Crystal	System	Method	Remark	Quadrupole interaction constant C_Q of the ⁷¹Ga nucleus [MHz]
InGaZnO4 in the amorphous phase	Ga atom (bonded to 5 O; 2.62 Å from the defect) at interstitial H (charge +1; as a hydroxyl; nearest metals Zn at 2.2 Å, In at 2.5 Å, In at 2.6 Å, Ga at 2.6 Å and In at 2.7 Å)	HSE06 on r2SCAN geometries	such values missed their lab check; a learned potential made the glass	19.4